interstitial hydrogen near the interface between amorphous Al2O3 and the underlying amorphous InGaZn4O7, on the a-InGaZn4O7 side, 1.2 Å from interface 1, bonds: 1 O at charge +1, 1 In at charge -1; DFT-r2SCAN (remark: one site in one model; one charge is only metastable; its depth differs with its charge; the same calculation in HSE06 missed its lab check); trap energy ET − EV for the +1/0 transition, with respect to the a-InGaZn4O7 valence band: 4.02 eV; trap energy ET − EV for the +1/-1 transition, with respect to the a-InGaZn4O7 valence band: 2.45 eV
an O vacancy near the interface of amorphous HfO2 on amorphous InGaZn4O7, 5.1 Å into the amorphous InGaZn4O7 from interface 2, at a site bonded to 2 Ga + 2 Zn; TASK (remark: one site in one model; one charge is only metastable; the defect moves or rebonds away from this site; a lower structure may be missing; the same calculation in HSE06 missed its lab check); trap energy ET − EV for the +2/+1 transition, with respect to the a-InGaZn4O7 valence band: 3.59 eV